Computed values

interface between Er and AlGaSb$_{2}$ (110) by DFT-r2SCAN → interface energy -1.83 J/m²
interface between Nb and AlP (110) by DFT-r2SCAN → interface energy 0.466 J/m²
Lu on InAs(110) by DFT-r2SCAN → interface energy -3.87 J/m²
interface between ErAs and CdTe (110) by DFT-r2SCAN → interface energy 0.588 J/m²
interface between V and SiGe (110) by DFT-r2SCAN → interface energy 0.303 J/m²
interface between Ni$_{3}$Ge and SiGe (110) by DFT-r2SCAN → interface energy 0.681 J/m²
interface between NiSi$_{2}$ and Si (110), with segregated Mo by DFT-r2SCAN → interface energy 0.932 J/m²
interface between Ir and InAlP$_{2}$ (001) by DFT-r2SCAN → interface energy 0.629 J/m²
interface between Sm and InAs (001) by DFT-r2SCAN → interface energy -3.45 J/m²
interface between Ti and GaP (001) by DFT-r2SCAN → interface energy -1.70 J/m²
Hf5Ge3 on Ge(001) by DFT-r2SCAN → interface energy 0.561 J/m²